DFT results

Task: estimate the PBE0 result for Ba(C2H2O4)(C2O4)·2H2O [C2/c].
Answer: magnetization M 0.00 μB per atom

Task: estimate the r²SCAN result for CuCr2Se4 [Fd-3m].
Answer: ΔH_f -0.71 eV atom⁻¹

Q: What does r²SCAN give for BaHoAgTe3 [No. 63]?
A: The atomic volume is 32.5 A^3/atom.

Q: What does r²SCAN give for Nb2VC2 [C2/m]?
A: The bulk elastic modulus is 239 GPa.

Task: estimate the optB86b-vdW result for Ta2MoS6 [No. 8].
Answer: calculated band gap 0.00 eV

Q: What does r2SCAN+DMFT on the frontier bands at 600 K give for Ba3CoSb2O9 [No. 194] (bands: r2scan, kelvin: 600)?
A: The single-axis instantaneous local moment (frontier-band DMFT) is 3 μB.

Task: estimate the HSE06 result for yavapaiite-type BaZr(PO4)2.
Answer: calculated band gap 6.21 eV

Q: What does r2SCANh give for CaBe8Cd7Ge16P32 [No. 82]?
A: The ΔH_f is -0.23 eV atom⁻¹.

Q: What does r²SCAN give for CaZrGe2O7 [No. 15]?
A: The bulk elastic modulus is 125 GPa.

Task: estimate the evGW0 from r2SCAN result for Na2HfCl6 [R-3].
Answer: minimum direct band gap (evGW0) 7.78 eV

Task: estimate the r²SCAN result for Zr6Pd7Ga16 [No. 225].
Answer: magnetization M 0.00 μB per atom

Task: estimate the HSE06, as a correction to r2SCAN+rVV10 result for a (11-20)-oriented RbCd(NO3)Cl2 surface [No. 194].
Answer: ionisation energy calculated with HSE06 8.13 eV and HSE06 electron affinity 3.08 eV

Task: estimate the PBEsol result for Hf3Ir5B2 [No. 127].
Answer: ΔH_f -0.82 eV atom⁻¹

Task: estimate the r²SCAN result for Mn6Co5Al [No. 65].
Answer: calculated density 7.48 g/cm³, energy relative to the most stable decomposition products 71 meV/atom, energy of cohesion 4.08 eV atom⁻¹ and density of states at the Fermi level 0.73 per eV per atom

Q: What does HSE06 give for ZnBeS2 [I-42d]?
A: The calculated band gap is 4.15 eV.

Task: estimate the r²SCAN result for Mn6Fe7 [No. 12].
Answer: magnetization M 1.67 μB per atom